Simulation summary

Task: estimate the r2SCAN-D4//ωB97X-D3(BJ) result for gaseous Mo(NCMe)2⁻ (quartet, anion of: bis(acetonitrile)molybdenum).
Answer: electronic energy of the doublet relative to the quartet 0.18 eV